First-principles data

## InSb4S7 (P-3m1)
HSE results
electronic density of states near the Fermi level (within about 0.4 eV): 0.220 states/eV per atom

## Ge3Pb8C (P3m1)
v2-sregTM results
electronic density of states near the Fermi level (within about 0.4 eV): 0.312 states/eV per atom

## Co6PdPt5 (Immm)
GGA-PBEsol results
electronic density of states near the Fermi level (within about 0.4 eV): 1.178 states/eV per atom
spin polarization around the Fermi energy: -57.26 %
maximum atom-resolved spin moment: 1.882 μ_B

## MnPd8 (I4/mmm), no spin
HSE results
electronic density of states near the Fermi level (within about 0.4 eV): 0.768 states/eV per atom

## PtMn5 (Cmmm), +3.38% shear strain between [001] and [100]
DFT-LDA results
electronic density of states near the Fermi level (within about 0.4 eV): 1.193 states/eV per atom
maximum atom-resolved spin moment: 2.094 μ_B

## Au2V (C2/m)
GGA-PBEsol results
electronic density of states near the Fermi level (within about 0.4 eV): 0.853 states/eV per atom

## orthorhombic perovskite VCaO3
r2SCAN+rVV10 results
electronic density of states near the Fermi level (within about 0.4 eV): 0.394 states/eV per atom

## Sn3TaS2Se6 (P3m1)
N12 results
electronic density of states near the Fermi level (within about 0.4 eV): 0.227 states/eV per atom

## Sc6GeTe4S (C2/m)
optB88-vdW results
electronic density of states near the Fermi level (within about 0.4 eV): 0.599 states/eV per atom

## NpNi2Si2 (I4/mmm)
r²SCAN results
electronic density of states near the Fermi level (within about 0.4 eV): 1.001 states/eV per atom
maximum atom-resolved spin moment: 3.371 μ_B

## Al3OsHf2 (P63/mmc)
rSCAN results
electronic density of states near the Fermi level (within about 0.4 eV): 0.573 states/eV per atom

## Pd9MnTa2 (I4/mmm)
r²SCAN results
remark: not the ground state
electronic density of states near the Fermi level (within about 0.4 eV): 0.489 states/eV per atom
spin polarization around the Fermi energy: 6.96 %
maximum atom-resolved spin moment: 4.426 μ_B

## SiW2AlC2 (P63/mmc)
DFT-LDA results
electronic density of states near the Fermi level (within about 0.4 eV): 0.411 states/eV per atom

## Pt7Ge3Si (P-6m2)
r2SCAN+D3(BJ)-ATM results
electronic density of states near the Fermi level (within about 0.4 eV): 0.328 states/eV per atom

## Nb2SSeTe2 (P3m1), P3m1 order with 0% unlike pairs
HSE results
electronic density of states near the Fermi level (within about 0.4 eV): 0.647 states/eV per atom

## Pt2Ta2HfS10 (C2/m), +1.5% biaxial strain in the (001) plane
r2SCAN+D3(BJ) results
electronic density of states near the Fermi level (within about 0.4 eV): 0.303 states/eV per atom
E(ε) − E(0): 2.450 meV per atom
average in-plane normal stress (+ tensile, − compressive): 1.329 GPa